Computed values

| formula | case | functional | remark | result |
|---|---|---|---|---|
| SiH2F* dissociation to SiHF* + H* on the NiSi(111) surface exposing both Ni and Si | - | harmonic transition-state theory on r2SCAN+rVV10//rev-vdW-DF2 | the same calculation in rev-vdW-DF2 missed its lab check on barriers | log10(kf/s⁻¹) at 200 °C 9.8; log10(kf/s⁻¹) at 300 °C 10.3; log10(kf/s⁻¹) at 400 °C 10.6; log10 kb (s⁻¹ per site, unit coverages) at 300 °C 4.9 |
| CH3CHI* dissociation to CH2CHI* + H* at the (0001) surface of ruthenium | - | harmonic transition-state theory on r2SCAN+rVV10//rev-vdW-DF2 | the same calculation in rev-vdW-DF2 missed its lab check on barriers; a reactant or product has no intact minimum; further bonds break past the saddle | log10(kf/s⁻¹) at 200 °C 13.0; log10(kf/s⁻¹) at 300 °C 13.1; log10(kf/s⁻¹) at 400 °C 13.1 |
| AlH(CH3)2Br* + TaBr4* → Ta(CH3)Br4* + AlH(CH3)Br* on Al3Ta(110) (Al termination) | - | harmonic transition-state theory on optB88-vdW//rev-vdW-DF2 | the same calculation in rev-vdW-DF2 missed its lab check on barriers; a lower path, on which other bonds change too, may exist; only an estimate, as no saddle converged | log10 of the forward reaction rate per site in s⁻¹ at unit coverages and 200 °C -11.7; log10 of the forward reaction rate per site in s⁻¹ at unit coverages and 300 °C -7.7; log10 of the forward reaction rate per site in s⁻¹ at unit coverages and 400 °C -4.8; log10 kb (s⁻¹ per site, unit coverages) at 300 °C -0.7 |
| TiNCl2* + H* → TiNCl* + HCl* on TiN(100) (N/Ti termination) | - | harmonic transition-state theory on RPBE//rev-vdW-DF2 | freeing the products takes more than this barrier; only an estimate, as no saddle converged; a reactant or product has no intact minimum | log10 of the forward reaction rate per site in s⁻¹ at unit coverages and 200 °C -10.9; log10 of the forward reaction rate per site in s⁻¹ at unit coverages and 300 °C -6.5; log10 of the forward reaction rate per site in s⁻¹ at unit coverages and 400 °C -3.3 |
| the reaction Al(C2H5)Br* → AlBr* + C2H5* on Al-terminated γ-TiAl(110) | - | harmonic transition-state theory on rev-vdW-DF2 | this method missed its lab check on barriers | log10(kf/s⁻¹) at 200 °C 8.0; log10(kf/s⁻¹) at 300 °C 8.7; log10(kf/s⁻¹) at 400 °C 9.2; log10 kb (s⁻¹ per site, unit coverages) at 300 °C 11.6 |
| scission of CH3C(CH2)NCHC* into CH2C(CH2)NCHC* and H* on the (100) face of the δ phase of Ni2Si terminated by Ni (axes b < a < c) | - | harmonic transition-state theory on rev-vdW-DF2 | this method missed its lab check on barriers; the surface itself rearranges | log10(kf/s⁻¹) at 200 °C 4.8; log10(kf/s⁻¹) at 300 °C 6.2; log10(kf/s⁻¹) at 400 °C 7.2; log10 kb (s⁻¹ per site, unit coverages) at 300 °C 8.2 |
| the reaction CH3NH* → CH3* + NH* on Co/Si-terminated CoSi2(110) | - | harmonic transition-state theory on RPBE//rev-vdW-DF2 | - | log10(kf/s⁻¹) at 200 °C -8.6; log10(kf/s⁻¹) at 300 °C -4.8; log10(kf/s⁻¹) at 400 °C -2.1; log10 kb (s⁻¹ per site, unit coverages) at 300 °C -8.0 |
| HCOOH(ads) → COOH(ads) + H(ads) on Mo(110) at a PhEt precoverage of 1.7 nm⁻² | 1.75 nm² cell, PhEt: ethylbenzene | harmonic transition-state theory on optB88-vdW//rev-vdW-DF2 | the same calculation in rev-vdW-DF2 missed its lab check on clean surfaces' barriers; the barrier may be too high, as the path starts above the reactants' lowest state; the search may have missed a lower arrangement of the layer | log10(kf/s⁻¹) at 200 °C 8.7; log10(kf/s⁻¹) at 300 °C 9.5; log10(kf/s⁻¹) at 400 °C 10.1; log10 kb (s⁻¹ per site, unit coverages) at 300 °C 3.7 |